{"compound": "orthorhombic Si4TiW", "space_group": "Cmmm", "method": "MACE-MPA-0 (machine-learned potential)", "volume per atom [Å³ per atom]": 13}